Calculated properties

With r2SCAN, we obtain for Li$_{3}$Hf$_{2}$ZrSe$_{6}$ [P$\bar{3}$1m, no. 162] a near-Fermi-level density of states (DOS, window half-width ≈ 0.4 eV) of 0.381 states/eV per atom, a frequency of the highest optical mode at Γ in the computed cell of 314.1 cm^-1 and a LiZrSe$_{2}$–LiHfSe$_{2}$ mixing energy (P$\bar{3}$m1 endmembers as reference) of -2.000 meV/atom.
Calculations on Se [I4/mmm, no. 139] with vdW-DF-cx yield a near-Fermi-level density of states (DOS, window half-width ≈ 0.4 eV) of 0.602 states/eV per atom and a frequency of the highest optical mode at Γ in the computed cell of 269.1 cm^-1.